{"compound": "Ru2CuAl3", "space_group": "Pmma", "method": "r2SCAN+SOC", "formation energy [eV/atom]": -0.61}
{"compound": "Hg2Zn6SeSTe6", "space_group": "Cm", "method": "DFT (r2SCAN)", "formation energy [eV/atom]": -0.50}
{"compound": "HgAg₂GeSeTe₃", "space_group": "Cm, #8", "method": "vdW-DF2", "remark": "doubtful: it includes the strain energy of another functional's geometry", "formation energy [eV/atom]": -0.02}
{"compound": "TiHf2TaSe8", "space_group": "C2/m", "method": "rev-vdW-DF2", "formation energy [eV/atom]": -1.14}